Simulation summary

Calculations on BiBr$_{2}$LiO [P4/nmm, No. 129] with r2SCAN meta-GGA yield an electron density-of-states effective mass of 0.74 mₑ, an electron effective mass in the lightest direction of 0.26 mₑ, a heaviest principal electron mass of 46.98 mₑ, a vertical energy gap from the conduction band edge to the next band up of 0.69 eV, a hole density-of-states effective mass of 5.00 mₑ and a smallest principal effective mass of holes of 1.42 mₑ.

Calculations on rhombohedral pyrochlore La$_{3}$O$_{14}$Sb$_{3}$Zn$_{2}$ with r2SCAN meta-GGA yield an electron density-of-states effective mass of 0.38 mₑ, an electron effective mass in the lightest direction of 0.38 mₑ, a heaviest principal electron mass of 0.42 mₑ, a vertical energy gap from the conduction band edge to the next band up of 1.16 eV, a hole density-of-states effective mass of 3.28 mₑ and a smallest principal effective mass of holes of 1.09 mₑ.

With r2SCAN+U, we obtain for LiMnBr3 [R-3] an electron density-of-states effective mass of 8.47 mₑ, a minimum energy separation to the next conduction band for states near the CBM of 0.00 eV, an electron effective mass in the lightest direction of 2.56 mₑ, a vertical energy gap from the conduction band edge to the next band up of 0.16 eV, a hole density-of-states effective mass of 9.89 mₑ and a closest approach in energy of the top valence band to the next lower band around the VBM of 0.00 eV.

Calculations on BO$_{4}$Sb [I$\bar{4}$, No. 82] with r2SCAN meta-GGA yield an electron density-of-states effective mass of 0.60 mₑ, an electron effective mass in the lightest direction of 0.55 mₑ, a heaviest principal electron mass of 0.65 mₑ, a vertical energy gap from the conduction band edge to the next band up of 4.31 eV, a hole density-of-states effective mass of 19.69 mₑ and a smallest principal effective mass of holes of 4.97 mₑ.